(11-20)-oriented GdCd2 surface in P6/mmm, slab thickness = 4.9 Å by HSE06 (remark: doubtful: it includes the strain energy of another functional's geometry) → γ_surf 0.9 J m-2
(110)-oriented Ba3Zn4Ge2 surface in C2/m, slab thickness = 8.2 Å by GGA-PBEsol → γ_surf 0.8 J m-2
Zr2CuAs4 in P-4m2, neutral As-on-Zr antisite, 28-atom cell by HSE06 → density of states within about 0.4 eV of the Fermi energy 0.200 states/eV per atom
(001)-oriented ordered Hf0.5Zr0.5Ga surface in I-4m2, slab thickness = 10.1 Å by r2SCAN+rVV10 → density of states within about 0.2 eV of the Fermi energy 0.419 states/eV per atom